First-principles data

Task: estimate the r2SCAN meta-GGA result for V_C[0] in Cr3C6Te4 in P-3m1.
Answer: change in net magnetic moment per vacancy -0.23 Bohr magnetons

Q: What does r2SCAN+rVV10 give for a neutral Se vacancy in NaCa3AlAs2Se2 in P21/c?
A: The change in net magnetic moment per vacancy is 0.00 Bohr magnetons.

Task: estimate the r2SCAN+rVV10 result for V_Cu[0] in Ag2CuNbTe4 in P-42m.
Answer: change in net magnetic moment per vacancy 0.00 Bohr magnetons

Q: What does r2SCAN meta-GGA give for V_O[0] in Pb2HfO6 in Pbcn?
A: The change in net magnetic moment per vacancy is 0.00 Bohr magnetons.

Q: What does r2SCAN+U give for a neutral O vacancy in BeMnHfO4 in Pnma?
A: The change in net magnetic moment per vacancy is 0.00 Bohr magnetons.

Task: estimate the r2SCAN+rVV10 result for V_Cd[0] in Cd2Zn5I12 in P21/m.
Answer: change in net magnetic moment per vacancy 0.00 Bohr magnetons

Task: estimate the r2SCAN meta-GGA result for V_N[0] in CaHf3N4 in Cmmm.
Answer: change in net magnetic moment per vacancy 0.00 Bohr magnetons

Task: estimate the r2SCAN meta-GGA result for V_O[0] in Lu7HfW11SbO48 in P1.
Answer: change in net magnetic moment per vacancy 0.00 Bohr magnetons

Q: What does r2SCAN meta-GGA give for V_N[0] in KB3CN2 in Cmcm (remark: unsure)?
A: The change in net magnetic moment per vacancy is 0.00 Bohr magnetons.

Q: What does r2SCAN meta-GGA give for V_O[0] in TaO(AsO4) in Pca21?
A: The change in net magnetic moment per vacancy is 0.00 Bohr magnetons.

Q: What does r2SCAN meta-GGA give for V_Se[0] in SrCa2Cd2As2Se2 in R-3m?
A: The change in net magnetic moment per vacancy is 0.00 Bohr magnetons.

Q: What does r2SCAN+rVV10 give for V_S[0] in PdThS3 in Pnma?
A: The change in net magnetic moment per vacancy is 0.00 Bohr magnetons.